According to r²SCAN, Zr2B2Cl (P63/mmc, no. 194) has a ρ of 5.80 g/cm³, an energy above the convex hull of competing phases of 228 meV per atom, an E_coh of 6.07 eV per atom and a N(EF) of 0.44 per eV per atom.

According to r²SCAN, Pd6Hg2B (1 1 1) (Fm-3m, no. 225) has a surface energy γ of 1.15 J/m^2.

According to r²SCAN, Sc2ON (I41/amd, no. 141) has a calculated VBM–CBM gap of 0.00 eV.

At the r2SCAN+D4 level, Lu3C (P-3m1) shows a B0 of 67 GPa.

According to r²SCAN, the (211) surface of MoBe2 (Fd-3m) has a surface energy γ of 3.33 J/m^2.

According to r²SCAN, MgPd2Sn (Fm-3m) has a ρ of 8.85 g/cm³, an energy above the convex hull of competing phases of -18 meV per atom, an E_coh of 3.95 eV per atom and a N(EF) of 0.33 per eV per atom.

According to r²SCAN, phosphorus incorporated on the sulfur sublattice in Li7Ba6Cu3MgGe4Si2S24 (P2, no. 3) has a room-temperature linewidth of the acceptor emission band of 0.33 eV.

According to HSE, Ga4Si9P10Te3 (Pm-3, no. 200) has a calculated min. direct gap of 0.92 eV.